Simulation summary

Q: What does optB88-vdW give for Ru substituting for Rh in SrRh2O6 (P-31m) (1 in 6)?
A: The near-Fermi-level density of states (DOS, window half-width ≈ 0.4 eV) is 0.722 states/eV per atom, the total magnetization of the cell is 0.000 μB and the maximum local spin moment is 0.000 μB.

Task: estimate the GGA-PBEsol result for Co₂PdNi₅ (R3m).
Answer: near-Fermi-level density of states (DOS, window half-width ≈ 0.4 eV) 1.333 states/eV per atom, spin polarization near the Fermi level -63.57 % and maximum local spin moment 1.755 μB